First-principles data

r2SCAN0 predicts that Ca16Zr15RuO48 (P-1) has a formation energy of -3.55 eV per atom.
an optimally tuned hybrid with spin-orbit coupling predicts that K<sub>2</sub>CuNbSe<sub>4</sub> (Fddd, No. 70) has a calculated band gap of 3.05 eV.